Computed values

With B3LYP, we obtain for Cl6GeK2Zn in R3 (remark: without LO-TO splitting) a maximum zone-center phonon frequency (no LO-TO splitting) of 332 1/cm.
Calculations on BeMg3STe3 in Cm with r2SCAN meta-GGA yield a calculated energy band gap of 2.58 eV.
Calculations on Al2GaN4Sc in Pm with DFT-LDA yield a calculated energy band gap of 2.96 eV.
With PET-OMAD-S (machine-learned potential), we obtain for HgMg3Te4 in P-43m a GH of 8.61 GPa, a Young's modulus E in the Hill approximation of 24.05 GPa, a C11 of 45.07 GPa, a C12 of 35.66 GPa, a C44 of 12.89 GPa and a Poisson's ratio (Voigt–Reuss–Hill average) of 0.397.
With r2SCAN meta-GGA, we obtain for MgPb4Se2Te3 in R3m a heat of formation of -0.67 eV/atom.
Calculations on AsLi6Sb in P-6m2 with DFT-LDA yield a V/N of 16.9 Å³ per atom.
Calculations on B2InN4Sc in I-42m (on the lattice of InGaB2N4) with HSE06 hybrid DFT yield a calculated direct gap Eg,dir of 3.507 eV.
With PET-OMAD-S (machine-learned potential), we obtain for Se5Sn4Sr in Immm (-1% uniaxial strain along [010]) a V/N of 26.9 Å³ per atom.
With HSE06 hybrid DFT, we obtain for Sr3Al2O6 (tristrontium aluminate) in I4/mmm an electron effective mass of 0.59 mₑ.
With rVV10, we obtain for Hf3Te2 in I4/mmm (+1.5% biaxial strain in the (001) plane) an average DOS within approximately ±0.2 eV of the Fermi level of 0.598 states/eV per atom, a strain energy per atom of 7.090 meV per atom and an average of the two in-plane principal stresses (tension taken as positive) of 2.845 GPa.
Calculations on SrAg2Al3 in P6/mmm (on the lattice of SrPd2Al3) with HSE06 hybrid DFT yield a frequency of the lowest Γ-point optical mode (negative values denote imaginary frequencies) of 111.5 1/cm.
With r²SCAN+SOC, we obtain for CMo2N2Zr in I4mm an average DOS within approximately ±0.2 eV of the Fermi level of 0.407 states/eV per atom.